Simulation summary

ICl₃F₁₂ [#8] by rev-vdW-DF2 => formation energy -0.9 eV per atom
TiMoNi₄ [#12] by PET-OMat-S (machine-learned potential) => formation energy -0.2 eV per atom
BaHfS₃ [#156] by PBE (remark: doubtful: it includes the strain energy of another functional's geometry) => formation energy -1.6 eV per atom
Ga12TeS5Se6 [P31m] by PET-OMAD-S+D3(BJ) (machine-learned potential) => formation energy -0.6 eV per atom
Mg₂Zn₃O₅ [#160] by PBE+D3(BJ) (remark: doubtful: it includes the strain energy of another functional's geometry) => formation energy -1.9 eV per atom
Ge₂BiSbSe₅ [#8] by r2SCAN (remark: doubtful: it includes the strain energy of another functional's geometry) => formation energy -0.2 eV per atom
ZrHf₂TiO₈ [#21] by PBEsol (remark: doubtful: it includes the strain energy of another functional's geometry) => formation energy -3.4 eV per atom
SnGe₄ [#12] by PBE (remark: doubtful: it includes the strain energy of another functional's geometry) => formation energy 0.0 eV per atom
Hf₃Nb₅C₅N₃ [#38] by PET-MAD-S 1.6 (machine-learned potential) => formation energy -1.1 eV per atom
CdZnS₂ [#156] by PBEsol => formation energy -0.7 eV per atom
ScInGe₂O₇ [#5] by r2SCAN => formation energy -2.3 eV per atom
Cu₃ZrZn₂ [#164] by LDA (remark: doubtful: it includes the strain energy of another functional's geometry) => formation energy -0.1 eV per atom
In2Ga2Se3Te [Pm] by LDA (remark: doubtful: it includes the strain energy of another functional's geometry) => formation energy -0.4 eV per atom
SnGeSi₂O₈ [#5] by SevenNet-0 (machine-learned potential) => formation energy -2.2 eV per atom
HfSnSe₄ [#10], 2D sheet, 1-layer-thick film by LDA (remark: doubtful: it includes the strain energy of another functional's geometry) => formation energy -0.7 eV per atom
Ba2CaB2O6 [C2/m] by PBE+D3(BJ) (remark: doubtful: it includes the strain energy of another functional's geometry) => formation energy -3.0 eV per atom
TaMoS₂Te₂ [#8] by PBE+D3(BJ) => formation energy -0.6 eV per atom
MnFePBr [#25], 2D sheet, 1-layer-thick film by rVV10 => formation energy 0.0 eV per atom
In₂Ga₂Te₂SeS [#8] by r2SCAN+D4 (remark: doubtful: it includes the strain energy of another functional's geometry) => formation energy -0.5 eV per atom
MoW₃S₈, 2D sheet by PET-OMAD-S+D3(BJ) (machine-learned potential) => formation energy -0.9 eV per atom
HfO₂ [#137] by PBEsol (remark: doubtful: it includes the strain energy of another functional's geometry) => formation energy -3.5 eV per atom [experimental value: HfO2 (phase not stated): formation enthalpy = -1113.7 kJ/mol]
HfSn₂Te₅Se, 2D sheet by PBEsol => formation energy -0.3 eV per atom
PtPdSi₂ [#26] by PBE => formation energy -0.6 eV per atom
Al3AsSb2 [P3m1] by PBEsol => formation energy -0.2 eV per atom
SnGeSb₂Te₅ [#8] by r2SCAN => formation energy -0.1 eV per atom
CaGe₂ [#164] by rev-vdW-DF2 (remark: doubtful: it includes the strain energy of another functional's geometry) => formation energy -0.5 eV per atom
Sc₃CuAu₂Si₃ [#38] by PBE => formation energy -0.7 eV per atom
Al₂Ga₂PAs₂Sb [#3] by PBE => formation energy -0.3 eV per atom
GaAl₃B₂AsP₅ [#8] by r2SCAN+rVV10 (remark: doubtful: it includes the strain energy of another functional's geometry) => formation energy -0.4 eV per atom
SnSiO₄ [#20] by PBE => formation energy -2.0 eV per atom
CdZnO₂ [#8] by LDA (remark: doubtful: it includes the strain energy of another functional's geometry) => formation energy -1.4 eV per atom
TaGa₂Al [#119] by PBE (remark: doubtful: it includes the strain energy of another functional's geometry) => formation energy -0.2 eV per atom